DFT results

Formula & Case & Theory & Remark & Entropy of reaction at 298 K and 1 bar [J/(mol K)] & Zero-point energy difference (products minus reactants) [kJ mol⁻¹] \\
\hline
gas-phase reaction Ru(C2H5)Cp(CO)2 + SiH(NH2)3 → RuHCp(CO)2 + Si(NH2)3(CH2CH3) & second reactant: a molecular model of a hydride on nitride; surface modeled: silicon nitride & ωB97X-D3(BJ) & - & 9.5 & -1.8 \\
gas-phase reaction MoOCl4 + Si(OH)(CH3)(OSiH3)2 → MoO(OSi(CH3)(OSiH3)2)Cl3 + HCl & second reactant: a molecular model of a silanol beside a methyl; surface modeled: a low-k organosilicate & ωB97X-D3(BJ) & the new group bends back onto the metal, which a surface may not allow & -64.2 & -6.2 \\
ligand-exchange pathway from MoO2F2 + AlCl3 to MoO2ClF + AlCl2F in the gas phase & - & ωB97X-D3(BJ) & - & 14.8 & 0.1 \\
the gas-phase silylation ZrF4 + SiH4 → Zr(SiH3)F3 + HF & - & ωB97X-D3(BJ) & - & 24.1 & -0.4 \\